Compound & System & Theory & Remark & Result \\
\hline
SiHCl$_{3}$* scission to SiHCl$_{2}$* + Cl* on Si-terminated PtSi (011) (axis convention b < a < c) precovered by 5.1 F nm⁻² & A = 1.58 nm² & harmonic transition-state theory on r²SCAN+rVV10//rev-vdW-DF2 & the same calculation in rev-vdW-DF2 missed its lab check on clean surfaces' barriers & log10 of the forward rate constant in s⁻¹ (200 °C) -7.5; log10 of the forward rate constant in s⁻¹ (300 °C) -4.1; log10 of the forward rate constant in s⁻¹ (400 °C) -1.8; log10 of the reaction probability per collision from the gas (300 °C, if the layer doesn't block it) -16.9 \\
CH$_{3}$CH$_{2}$OH* → CH$_{3}$CH$_{2}$O* + H* on Ir(111) precovered with 7.8 CO/nm² & A = 1.03 nm² & harmonic transition-state theory on r²SCAN+rVV10//rev-vdW-DF2 & the same calculation in rev-vdW-DF2 missed its lab check on clean surfaces' barriers; the layer rearranges into a higher form than its reference, and a lower one may exist & log10 of the forward rate constant in s⁻¹ (200 °C) 6.0; log10 of the forward rate constant in s⁻¹ (300 °C) 7.1; log10 of the forward rate constant in s⁻¹ (400 °C) 7.9; log10 of the backward rate constant in s⁻¹ (300 °C, per site at unit coverages) 8.0 \\
bond scission in adsorbed SiClCH₂CHCH₂ yielding SiCH₂CHCH₂* + Cl* on the Ni/Si termination of NiSi(010) (Miller indices for b < a < c) & - & harmonic transition-state theory on rev-vdW-DF2 & this method missed its lab check on barriers & log10 of the forward rate constant in s⁻¹ (200 °C) 9.3; log10 of the forward rate constant in s⁻¹ (300 °C) 9.9; log10 of the forward rate constant in s⁻¹ (400 °C) 10.3; log10 of the backward rate constant in s⁻¹ (300 °C, per site at unit coverages) 10.4 \\
the reaction Al(MeCp)Cl2* → Al(MeCp)Cl* + Cl* on Al-terminated D023-ZrAl3(110) & - & harmonic transition-state theory on r²SCAN+rVV10//rev-vdW-DF2 & the same calculation in rev-vdW-DF2 missed its lab check on barriers & log10 of the forward rate constant in s⁻¹ (200 °C) 11.8; log10 of the forward rate constant in s⁻¹ (300 °C) 11.9; log10 of the forward rate constant in s⁻¹ (400 °C) 12.1; log10 of the backward rate constant in s⁻¹ (300 °C, per site at unit coverages) 11.4; log10 of the reaction probability per collision from the gas (300 °C) 0.0 \\
the reaction Ti(N(CH3)2)4* → Ti(CH3NCH2)(N(CH3)2)3* + H* on Si/Ti-terminated Ti5Si3(0001) & - & harmonic transition-state theory on RPBE//rev-vdW-DF2 & the program warned about an electronic state & log10 of the forward rate constant in s⁻¹ (200 °C) 3.5; log10 of the forward rate constant in s⁻¹ (300 °C) 5.0; log10 of the forward rate constant in s⁻¹ (400 °C) 6.1; log10 of the backward rate constant in s⁻¹ (300 °C, per site at unit coverages) -3.6; log10 of the reaction probability per collision from the gas (300 °C) -14.5 \\
elementary step Si(CH$_{3}$)$_{2}$(CHCH$_{2}$)* → Si(CH$_{3}$)(CHCH$_{2}$)* + CH$_{3}$* over Al/Cu-terminated CuAl$_{2}$(101) (θ phase) & - & harmonic transition-state theory on RPBE//rev-vdW-DF2 & - & log10 of the forward rate constant in s⁻¹ (200 °C) 2.9; log10 of the forward rate constant in s⁻¹ (300 °C) 4.6; log10 of the forward rate constant in s⁻¹ (400 °C) 5.9 \\
SiHCl$_{3}$* → SiCl$_{3}$* + H* on Si-terminated Mo$_{3}$Si(110) with 8.9 Si/nm² preadsorbed & A = 1.35 nm² & harmonic transition-state theory on r²SCAN+rVV10//rev-vdW-DF2 & the same calculation in rev-vdW-DF2 missed its lab check on clean surfaces' barriers; may be too fast, as any rise to the separated fragments isn't counted & log10 of the forward rate constant in s⁻¹ (200 °C) 7.6; log10 of the forward rate constant in s⁻¹ (300 °C) 8.4; log10 of the forward rate constant in s⁻¹ (400 °C) 8.9; log10 of the reaction probability per collision from the gas (300 °C) -3.8 \\
reaction Mo(CH2CHCH2)Cp(CO)2* + H* → MoCp(CO)2* + CH3CHCH2* on Mo(321) & - & harmonic transition-state theory on optB88-vdW//rev-vdW-DF2 & the same calculation in rev-vdW-DF2 missed its lab check on barriers; an adsorbate's ring lies on the surface, and has nearly left its metal; the saddle is only one stage's, and another may be higher; the barrier may be far too high, as the path may not begin at the reactant's lowest pose; DFT didn't follow the whole path & log10 of the forward rate constant in s⁻¹ (200 °C, per site at unit coverages) 0.3; log10 of the forward rate constant in s⁻¹ (300 °C, per site at unit coverages) 2.8; log10 of the forward rate constant in s⁻¹ (400 °C, per site at unit coverages) 4.6 \\
loss of one F atom from adsorbed AlHF to the Pt(111) surface, leaving AlH* and F* & - & harmonic transition-state theory on RPBE//rev-vdW-DF2 & the saddle has no imaginary mode on a rigid slab & log10 of the forward rate constant in s⁻¹ (200 °C) -6.5; log10 of the forward rate constant in s⁻¹ (300 °C) -3.3; log10 of the forward rate constant in s⁻¹ (400 °C) -1.0; log10 of the backward rate constant in s⁻¹ (300 °C, per site at unit coverages) 10.2 \\
formation of Ni(CH$_{2}$CHCH$_{2}$)(CH$_{2}$CHCH)* and H* from Ni(CH$_{2}$CHCH$_{2}$)$_{2}$* on the Al/Ni-terminated NiAl(110) slab at an initial coverage of 22.4 Ni* per nm² & A = 0.94 nm² & harmonic transition-state theory on optB88-vdW//rev-vdW-DF2 & the same calculation in rev-vdW-DF2 missed its lab check on clean surfaces' barriers; the surface itself rearranges; the layer rearranges into a higher form than its reference, and a lower one may exist; an adsorbed state may be short-lived; may be too fast, as any rise to the separated fragments isn't counted & log10 of the forward rate constant in s⁻¹ (200 °C) 2.4; log10 of the forward rate constant in s⁻¹ (300 °C) 4.1; log10 of the forward rate constant in s⁻¹ (400 °C) 5.2 \\
the reaction SiH2Cl2* → SiHCl2* + H* on Si-terminated C54-TiSi2(111) precovered with 10.3 CH3 per nm² & 1.36 nm² cell & harmonic transition-state theory on r²SCAN+rVV10//rev-vdW-DF2 & the same calculation in rev-vdW-DF2 missed its lab check on clean surfaces' barriers; the surface itself rearranges; the layer rearranges into a lower form than its reference; an adsorbed state may be short-lived; the layer has a lower arrangement that the search missed; counts from the reactant's rearranged layer; may include a further rebuilding of the surface; the barrier may be too low, as DFT didn't follow the whole path & log10 of the forward rate constant in s⁻¹ (200 °C) -7.6; log10 of the forward rate constant in s⁻¹ (300 °C) -4.1; log10 of the forward rate constant in s⁻¹ (400 °C) -1.6 \\
the reaction (CH3)2NNH2* → N(CH3)2* + NH2* on Ru(0001) precovered with 5.9 Cl per nm² & 1.02 nm² cell & harmonic transition-state theory on r²SCAN+rVV10//rev-vdW-DF2 & the same calculation in rev-vdW-DF2 missed its lab check on clean surfaces' barriers; may be too fast, as any rise to the separated fragments isn't counted & log10 of the forward rate constant in s⁻¹ (200 °C) 5.8; log10 of the forward rate constant in s⁻¹ (300 °C) 6.9; log10 of the forward rate constant in s⁻¹ (400 °C) 7.7 \\
Al(CH$_{3}$)$_{3}$(ads) → Al(CH$_{3}$)$_{2}$(ads) + CH$_{3}$(ads) on the Al-terminated (110) surface of Al$_{3}$Ta at a CH$_{3}$O precoverage of 8.6 nm⁻² & A = 1.4 nm² & harmonic transition-state theory on rev-vdW-DF2 & this method missed its lab check on clean surfaces' barriers; an adsorbed state may be short-lived; the layer has a lower arrangement that the search missed; the saddle has no imaginary mode on a rigid slab; the surface itself rearranges; the layer rearranges into a higher form than its reference, and a lower one may exist; getting through the layer probably has a higher barrier & log10 of the forward rate constant in s⁻¹ (200 °C) -14.4; log10 of the forward rate constant in s⁻¹ (300 °C) -10.5; log10 of the forward rate constant in s⁻¹ (400 °C) -7.7 \\
the reaction Co(CH2CHCH2)(CO)3* → Co(CO)3* + CH2CHCH2* on Co/Si-terminated CoSi(100) precovered with 6.4 Cl per nm² & 1.56 nm² cell & harmonic transition-state theory on optB88-vdW//rev-vdW-DF2 & the same calculation in rev-vdW-DF2 missed its lab check on clean surfaces' barriers; the surface itself rearranges; the layer rearranges into a higher form than its reference, and a lower one may exist; only an estimate, as no saddle converged; may be too fast, as any rise to the separated fragments isn't counted & log10 of the forward rate constant in s⁻¹ (200 °C) -3.2; log10 of the forward rate constant in s⁻¹ (300 °C) -0.2; log10 of the forward rate constant in s⁻¹ (400 °C) 2.0; log10 of the reaction probability per collision from the gas (300 °C, if the layer doesn't block it) -16.0 \\
surface reaction Si$_{2}$Cl$_{6}$(a) → 2 SiCl$_{3}$(a) on Si-terminated CoSi$_{2}$ (111) precovered with 5.4 Co per square nanometre & A = 1.12 nm² & harmonic transition-state theory on optB88-vdW//rev-vdW-DF2 & the same calculation in rev-vdW-DF2 missed its lab check on clean surfaces' barriers; the path may rise further; only an estimate, as no saddle converged; may be too fast, as any rise to the separated fragments isn't counted & log10 of the forward rate constant in s⁻¹ (200 °C) 11.3; log10 of the forward rate constant in s⁻¹ (300 °C) 11.5; log10 of the forward rate constant in s⁻¹ (400 °C) 11.6; log10 of the reaction probability per collision from the gas (300 °C) 0.0 \\
reaction Rh(CH2CHCHCH2)(Cp)* → Rh(CH2CHCHCH2)* + (Cp)* on Rh(211) precovered with 7.9 O per nm² & A = 1.78 nm² & harmonic transition-state theory on r²SCAN+rVV10//rev-vdW-DF2 & the same calculation in rev-vdW-DF2 missed its lab check on clean surfaces' barriers; the layer rearranges into a higher form than its reference, and a lower one may exist; the saddle is mainly another motion than the bond's breaking; the slab's lower magnetic state isn't used; may be too fast, as any rise to the separated fragments isn't counted & log10 of the forward rate constant in s⁻¹ (200 °C) 7.7; log10 of the forward rate constant in s⁻¹ (300 °C) 8.7; log10 of the forward rate constant in s⁻¹ (400 °C) 9.3; log10 of the reaction probability per collision from the gas (300 °C, if the layer doesn't block it) 0.0 \\
Hf(NH)I$_{4}$* dissociation into HfI$_{4}$* and NH* on the Hf/N-terminated HfN(100) surface & - & harmonic transition-state theory on optB88-vdW//rev-vdW-DF2 & the same calculation in rev-vdW-DF2 missed its lab check on barriers; the saddle has no imaginary mode on a rigid slab & log10 of the forward rate constant in s⁻¹ (200 °C) -8.6; log10 of the forward rate constant in s⁻¹ (300 °C) -4.9; log10 of the forward rate constant in s⁻¹ (400 °C) -2.4; log10 of the backward rate constant in s⁻¹ (300 °C, per site at unit coverages) 1.7 \\
the reaction HCO* → CO* + H* on Al-terminated Ni2Al3(10-11) & - & harmonic transition-state theory on RPBE//rev-vdW-DF2 & a much lower path may exist & log10 of the forward rate constant in s⁻¹ (200 °C) 1.7; log10 of the forward rate constant in s⁻¹ (300 °C) 4.0; log10 of the forward rate constant in s⁻¹ (400 °C) 5.6; log10 of the backward rate constant in s⁻¹ (300 °C, per site at unit coverages) 10.7 \\
surface step SiH$_{4}$* + F* → SiH$_{3}$* + HF* on the Si-terminated (112) surface of tetragonal MoSi$_{2}$ with 9.7 pre-adsorbed F per nm² & A = 1.24 nm² & harmonic transition-state theory on rev-vdW-DF2 & this method missed its lab check on clean surfaces' barriers; the surface itself rearranges; the layer rearranges into a higher form than its reference, and a lower one may exist; may include a further rebuilding of the surface & log10 of the forward rate constant in s⁻¹ (200 °C, per site at unit coverages) -12.0; log10 of the forward rate constant in s⁻¹ (300 °C, per site at unit coverages) -7.8; log10 of the forward rate constant in s⁻¹ (400 °C, per site at unit coverages) -4.8; log10 of the backward rate constant in s⁻¹ (300 °C, per site at unit coverages) -0.3 \\
reaction Cu(Cp)* → Cu* + (Cp)* on Al/Cu-terminated η2-CuAl(001) (axes b < c < a) & - & harmonic transition-state theory on rev-vdW-DF2 & this method missed its lab check on barriers & log10 of the forward rate constant in s⁻¹ (200 °C) 7.4; log10 of the forward rate constant in s⁻¹ (300 °C) 8.2; log10 of the forward rate constant in s⁻¹ (400 °C) 8.8; log10 of the backward rate constant in s⁻¹ (300 °C, per site at unit coverages) 9.2 \\
loss of one F atom from adsorbed CF$_{4}$ to the W(110) surface, leaving CF$_{3}$* and F* & - & harmonic transition-state theory on rev-vdW-DF2 & this method missed its lab check on barriers & log10 of the forward rate constant in s⁻¹ (200 °C) 0.9; log10 of the forward rate constant in s⁻¹ (300 °C) 3.0; log10 of the forward rate constant in s⁻¹ (400 °C) 4.5; log10 of the backward rate constant in s⁻¹ (300 °C, per site at unit coverages) -11.5; log10 of the reaction probability per collision from the gas (300 °C) -10.6 \\
reaction MoH2(Cp)* → MoH2* + (Cp)* on Si-terminated Mo5Si3(110) & - & harmonic transition-state theory on optB88-vdW//rev-vdW-DF2 & the same calculation in rev-vdW-DF2 missed its lab check on barriers; the saddle has no imaginary mode on a rigid slab; the barrier may be far too high, as the path may not begin at the reactant's lowest pose & log10 of the forward rate constant in s⁻¹ (200 °C) -11.6; log10 of the forward rate constant in s⁻¹ (300 °C) -7.3; log10 of the forward rate constant in s⁻¹ (400 °C) -4.3; log10 of the backward rate constant in s⁻¹ (300 °C, per site at unit coverages) 11.2 \\
splitting of surface-bound Al(CH$_{3}$)$_{2}$Cl into surface-bound Al(CH$_{3}$)$_{2}$ and Cl on the Al/Rh-terminated (110) face of RhAl already carrying 3.0 PF$_{3}$ adsorbates per square nanometer & A = 1.01 nm² & harmonic transition-state theory on RPBE//rev-vdW-DF2 & the saddle has no imaginary mode on a rigid slab; may be too fast, as any rise to the separated fragments isn't counted; the reactant is unbound in this method, so this means little & log10 of the forward rate constant in s⁻¹ (200 °C) 11.5; log10 of the forward rate constant in s⁻¹ (300 °C) 11.7; log10 of the forward rate constant in s⁻¹ (400 °C) 11.9 \\
CH$_{2}$CCHC(CH)O* dissociation into CH$_{2}$CCHCO* and CH* on the Al/Ru-terminated RuAl(110) surface & - & harmonic transition-state theory on r²SCAN+rVV10//rev-vdW-DF2 & the same calculation in rev-vdW-DF2 missed its lab check on barriers; the slab's lower magnetic state isn't used & log10 of the forward rate constant in s⁻¹ (200 °C) 9.3; log10 of the forward rate constant in s⁻¹ (300 °C) 10.0; log10 of the forward rate constant in s⁻¹ (400 °C) 10.5; log10 of the backward rate constant in s⁻¹ (300 °C, per site at unit coverages) 3.7 \\